Ca2PdAu (Fm-3m), -1% biaxial strain in the (110) plane
functional: MS2
density of states within about 0.2 eV of the Fermi energy: 0.451 states/eV per atom
Fermi velocity averaged over the Fermi surface: 7.083 10⁵ m/s
energy difference ΔE with respect to the unstrained lattice: 1.364 meV per atom
mean in-plane stress (negative in compression): -0.979 GPa

Mo1 S1 Se3 Ti1 (No. 156), under biaxial strain of +0.8% in the (0001) plane
functional: vdW-DF3-opt2
density of states within about 0.2 eV of the Fermi energy: 0.357 states/eV per atom
energy difference ΔE with respect to the unstrained lattice: 1.546 meV per atom
mean in-plane stress (negative in compression): 1.515 GPa

Ag1 Ni3 Ru2 (No. 123)
functional: MS2
density of states within about 0.2 eV of the Fermi energy: 1.097 states/eV per atom

C1 S1 Sc1 Y1 (No. 186)
functional: LDA
density of states within about 0.2 eV of the Fermi energy: 0.074 states/eV per atom

SrRh2B2N (I4/mmm)
functional: TM
density of states within about 0.2 eV of the Fermi energy: 0.256 states/eV per atom

Ir1 Ni1 Zn1 Zr1 (No. 216)
functional: r²SCAN
density of states within about 0.2 eV of the Fermi energy: 0.614 states/eV per atom
Fermi velocity averaged over the Fermi surface: 4.478 10⁵ m/s

Pb4 Sr1 (No. 139)
functional: WC
density of states within about 0.2 eV of the Fermi energy: 0.405 states/eV per atom

Ba1 Cu2 Ni1 (No. 160)
functional: LAK
density of states within about 0.2 eV of the Fermi energy: 0.547 states/eV per atom
Fermi velocity averaged over the Fermi surface: 4.955 10⁵ m/s

Ag1 Au2 Sb2 Sn1 (No. 115)
functional: GGA-PBEsol
density of states within about 0.2 eV of the Fermi energy: 0.298 states/eV per atom
directionally averaged bare plasma frequency: 5.146 eV
free-carrier plasma energy in the ab plane: 4.852 eV
ω$_{p}$ ∥ c: 5.688 eV
directionally averaged resistivity–mean free path product: 15.63 10⁻¹⁶ Ω m²
(ρλ)_ab: 16.41 10⁻¹⁶ Ω m²

Ag2 Ca1 La1 (No. 225)
functional: r²SCAN
density of states within about 0.2 eV of the Fermi energy: 0.764 states/eV per atom
Fermi velocity averaged over the Fermi surface: 4.394 10⁵ m/s
directionally averaged bare plasma frequency: 4.431 eV
directionally averaged resistivity–mean free path product: 12.89 10⁻¹⁶ Ω m²

La1 N1 Zn1 (No. 131), in the LaNiN lattice
functional: optB88-vdW
density of states within about 0.2 eV of the Fermi energy: 0.711 states/eV per atom

Fe3PdC (Pm-3m)
functional: HSE
density of states within about 0.2 eV of the Fermi energy: 0.399 states/eV per atom
spin polarization near the Fermi level: -81.54 %
maximum site-projected spin moment: 3.295 μ_B

Nb1 Ni2 (No. 63), under biaxial strain of +0.8% in the (001) plane
functional: LAK
density of states within about 0.2 eV of the Fermi energy: 0.532 states/eV per atom

B1 ZrN
functional: revTPSS
density of states within about 0.2 eV of the Fermi energy: 0.331 states/eV per atom
Fermi velocity averaged over the Fermi surface: 10.23 10⁵ m/s

CGe2Si2 (Imm2)
functional: r²SCAN
density of states within about 0.2 eV of the Fermi energy: 0.034 states/eV per atom

P2 V1 (No. 12), +0.8% [001] uniaxial strain
functional: GGA-PBEsol
density of states within about 0.2 eV of the Fermi energy: 0.186 states/eV per atom
energy difference ΔE with respect to the unstrained lattice: 0.890 meV per atom
axial stress under uniaxial loading (tensile positive): 2.579 GPa